Calculated properties

Within B3PW91, NaLi$_3$H$_4$Se$_4$ (P2, #3) is found to have a calculated band gap of 4.19 eV.
An Au$_\text{Zn}$ center (site 2 of 3) in CaSc$_2$Zn$_9$ (C2/m, #12) (1 out of 27) was studied in r²SCAN+SOC (remark: doubtful: it includes the strain energy of another functional's geometry), where its substitution energy equals -0.59 eV.
The (11$\bar{2}$0) face of CaNiSi$_2$ (P6$_3$/mmc, #194) (d$_{slab}$ = 7.7 Å) was studied in DFT (r2SCAN), where its surface energy equals 1.16 J/m2.
Within DFT (PBEsol), the (111) surface of Pt3O4 (Pm-3n) (6.4 Å film) is found to have a density of states within about 0.2 eV of the Fermi level of 0.828 states/eV per atom.
Experiment gives bulk PdCu3 (Fm-3m) a band gap of 0 eV (a metal, no gap). Within HISS, the (311) face of L12 PdCu$_3$ (d$_{slab}$ = 4.4 Å) is found to have a calculated band gap of 0.00 eV.
Within HSE03, a V$_\text{Si}^{0}$ center in SrCaSi (F$\bar{4}$3m, #216) (24-site supercell) is found to have a net spin moment of the cell of 2 μB and a largest spin moment on one atom of 0.023 μB.
Within DFT (r2SCAN), NiAg2Cu4 (I4mm) is found to have a lattice constant a of 2.791 Å, a lattice constant c of 23.27 Å, a density of 9.683 g/cm³, a mean distance to the nearest neighbour of 2.516 Å and a shortest distance between two atoms of 2.429 Å.
Within TPSS, Mg7PTe8 (Fmm2) (close pair) (remark: doubtful: it includes the strain energy of another functional's geometry) is found to have an interaction energy of the pair (negative for attraction) of -0.985 eV.
A V$_\text{Ni}^{0}$ center in UNi$_2$P$_2$ (I4/mmm, #139) (25 atoms per supercell, pure elements as reference) was studied in TM (remark: doubtful: it includes the strain energy of another functional's geometry), where its formation energy equals 0.94 eV.
Zr2NbTe6 (C2/m) was studied in rVV10, where its density of states within about 0.2 eV of the Fermi level equals 0.559 states/eV per atom, its shear modulus (Hill average) equals 13.13 GPa, its Young's modulus (Hill average) equals 34.31 GPa and its Poisson's ratio (Hill average) equals 0.306.
The (110) surface of Sr2SiO4 (P21/m) (7.7 Å film) was studied in DFT-LDA, where its electron affinity equals 1.41 eV.
The (010) surface of Ta3Nb2Fe (Cmmm) (13.5 Å film) was studied in DFT (PBEsol), where its work function equals 4.72 eV.
Within DFT (r2SCAN), V$_5$W$_4$Cr (P4/mmm, #123) is found to have a density of states within about 0.2 eV of the Fermi level of 0.856 states/eV per atom.
Within MS-B86bl, a Rh$_\text{V}^{0}$ center (site 2 of 4) in V$_{15}$Rh (Pm$\bar{3}$m, #221) (rhodium-rich, 32 atoms/cell) (remark: doubtful: it includes the strain energy of another functional's geometry) is found to have a formation energy of -1.88 eV.
Co$_3$Pd$_2$Ni$_3$ (P3m1, #156) was studied in DFT (PBEsol), where its bulk modulus equals 221 GPa.
A V$_\text{Bi}^{0}$ center in Ag$_2$In$_3$Bi (Fmm2, #42) (36-site supercell) was studied in hybrid DFT (HSE06), where its density of states within about 0.4 eV of the Fermi level equals 0.355 states/eV per atom.